Simulation summary

Sc3ZrPd12 (#123), Ta_{Sc} (site 2 of 2), 1/6 substitution
functional: PBEsol
energy of substitution: 0.86 eV

Pt2Te3 (#166), Sn_{Pt} (next to 6 Te), 1/16 substitution
functional: r2SCAN
energy of substitution: 1.16 eV

CaWO4 (#15), Lu_{Ca}, 1/4 substitution
functional: optB88-vdW
remark: doubtful: it includes the strain energy of another functional's geometry
energy of substitution: 0.48 eV

CsHS2O7 (#2), P_{O} (site 7 of 7), 1/28 substitution
functional: r2SCAN+rVV10
energy of substitution: 3.77 eV

ZrPdAs (#157), Nb_{Zr}, 1/9 substitution
functional: PET-OMat-S (machine-learned potential)
energy of substitution: 1.56 eV

HfZr2SnSe8 (#164), vanadium incorporated on the Hf sublattice, 1/4 substitution
functional: rVV10
energy of substitution: 2.49 eV

ordered Cd0.6Zn0.4Se0.2Te0.8 (#22), P_{Te} (next to 2 Cd and 2 Zn), 1/12 substitution
functional: PBEsol
energy of substitution: 1.24 eV

Ba2BiNbO6 (C2/m), Sn substituting for Bi, 1 in 4
functional: HSE06
remark: doubtful: it includes the strain energy of another functional's geometry
energy of substitution: 0.22 eV